compound	symmetry	system	theory	result	experiment
chalcopyrite silver aluminum diselenide	-	point defect Ni(Ag), 1 in 8	r²SCAN	unit-cell parameter a 5.954 angstrom; unit cell dimension c 10.89 angstrom; doped-site bond distance d_avg, averaged over the 4 nearest neighbours 2.460 angstrom; volume change per atom -1.790 %	-
CrB-type nickel monoboride	-	-	r²SCAN	unit-cell parameter a 2.919 angstrom; b 7.309 angstrom; unit cell dimension c 2.962 angstrom; theoretical density 7.306 g/cc; average nearest-neighbor distance 1.934 angstrom; mean bond length at the Ni site for 7-fold coordination 2.143 angstrom	a = 2.93 Å (oC8, on the paper's own axes), density 7.195 g/cm³ (X-ray)
HfZn3Ga3	R-3m	-	r²SCAN	unit-cell parameter a 5.503 angstrom; unit cell dimension c 14.18 angstrom	-
Ag2P2O7	C2/m	-	r²SCAN	unit-cell parameter a 7.212 angstrom; b 8.965 angstrom; unit cell dimension c 4.546 angstrom	-
Ag9CuTi17	I4mm, tetragonal	-	r²SCAN	unit-cell parameter a 8.678 angstrom; unit cell dimension c 12.10 angstrom	-
ilmenite-type magnesium metatitanate	-	point defect Bi(Ti), 1 in 8	r²SCAN	unit-cell parameter a 5.121 angstrom; unit cell dimension c 13.92 angstrom; doped-site bond distance d_avg, averaged over the 6 nearest neighbours 2.211 angstrom; volume change per atom 2.967 %	-
hexagonal mercury oxide	-	point defect Au(Hg), 1 in 12	r2SCAN+D3(BJ)	unit-cell parameter a 3.571 angstrom; unit cell dimension c 8.713 angstrom; volume change per atom -1.675 %	-
Cu4Sc3Ge4	C2/m, monoclinic	-	r²SCAN	unit-cell parameter a 7.641 angstrom; b 13.28 angstrom; unit cell dimension c 4.006 angstrom	-